r²SCAN with HSE06 band edges predicts that a hydrogen interstitial defect (H_i) in Te2O5 (space group P2_1) (in equilibrium with the host's decomposition products) has a formation energy in the +1 charge state with the Fermi level at the valence band maximum of -1.27 eV, a formation energy in the 0 charge state with the Fermi level at the valence band maximum of 1.39 eV and a formation energy in the -1 charge state with the Fermi level at the valence band maximum of 3.21 eV.

r²SCAN with HSE06 band edges predicts that a potassium-site vacancy (V_K) in KZn2BO3Cl2 (space group R32) has an ε(0/−) − E_v of 1.20 eV and an E_c − ε(0/−) of 4.39 eV.